Task: estimate the PBEsol result for TiAuZnIn [F-43m].
Answer: volume 17.1 Å³/atom

Task: estimate the AM05 result for BaSrAgBi [F-43m].
Answer: longitudinal speed of sound in a polycrystal 2.913 km/s, transverse speed of sound in a polycrystal 1.690 km/s and elastic Debye temperature 172.9 K

Q: What does optB88-vdW give for Ni2PtPd [P4/mmm]?
A: The volume is 13.3 Å³/atom.

Task: estimate the r2SCAN+SOC result for Sc2AuGa3 [P3m1].
Answer: computed band gap 0.00 eV

Task: estimate the r²SCAN result for Cu2InGaS4 [I-42m] (remark: without LO-TO splitting).
Answer: highest zone-center phonon frequency 361 cm-1

Q: What does r2SCAN+D3(BJ) give for wolframite-type MgWO4 [P2/c]?
A: The static dielectric constant is 13.1.
Measurements on it find a static permittivity of 18 (298 K, eps11 component, 5-500 kHz).

Q: What does PBEsol give for Sr4Sb2O [I4mm] ([001] axis strained uniaxially by +2%)?
A: The energy relative to the unstrained cell is 1.694 meV/atom and the uniaxial stress, positive in tension is 0.929 GPa.

Task: estimate the PBEsol result for MgZn5CdS7 [Cm].
Answer: formation energy -0.88 eV/atom

Q: What does PBEsol give for Nb3V2Cr [Cmmm] (+3.6% biaxial strain in (001), no Poisson relaxation)?
A: The density of states within about 0.2 eV of the Fermi level is 1.583 states/eV per atom, the energy relative to the unstrained cell is 47.90 meV/atom and the mean in-plane stress, positive in tension is 12.96 GPa.

Task: estimate the TASK result for K4AuBr2Cl [P2/m].
Answer: mean electron effective mass 0.79 m_e

Task: estimate the PET-OMAD-S (machine-learned potential) result for RbNaSc2S4 [P-6m2].
Answer: formation energy -1.78 eV/atom

Q: What does PET-OMAD-S+D3(BJ) (machine-learned potential) give for MgCdTe2 [P-4m2] ((001) biaxial strain, ε = +1.2%)?
A: The energy relative to the unstrained cell is 0.844 meV/atom and the mean in-plane stress, positive in tension is 0.367 GPa.